MoSi2C3 (space group P6_3mc, No. 186) by v2-sregTM → density of states within about 0.4 eV of the Fermi level 0.308 states/eV per atom
Cu3SbSe4 (space group I-42m, No. 121), Na-on-Sb substitution, 1 in 4 by r2SCAN+D3(BJ)-ATM → density of states within about 0.4 eV of the Fermi level 0.502 states/eV per atom
AgGa2Se4 (space group P-42m) by r2SCAN meta-GGA → density of states within about 0.4 eV of the Fermi level 0.423 states/eV per atom
Zr4NiZn3 (space group P4/mmm), Cu substituting for Zn (site 2 of 2), 1 in 12 by vdW-DF2 → density of states within about 0.4 eV of the Fermi level 0.833 states/eV per atom
6R-TaS2 (space group R3m), Al substituting for Ta (site 2 of 2), 1 in 8 by r2SCAN+D3(BJ) → density of states within about 0.4 eV of the Fermi level 0.350 states/eV per atom
Sr4As3PF4 (space group Cm, No. 8) by HSE06 hybrid DFT → density of states within about 0.4 eV of the Fermi level 0.140 states/eV per atom, energy of mixing from SrAsF and SrPF in the Cmcm structure 3.912 meV/atom
Sr5Ge2Si (space group I4/mcm), Ga substituting for Si, 1 in 4 by DFT (PBEsol) (remark: doubtful: it relaxed to a cell whose proportions differ from the given one's by over 8%) → density of states within about 0.4 eV of the Fermi level 0.622 states/eV per atom
Sc5Ir6Sn (space group C2/m, No. 12), Ti-on-Sc substitution (site 2 of 3), 1 in 10 by HSE06 hybrid DFT → density of states within about 0.4 eV of the Fermi level 0.216 states/eV per atom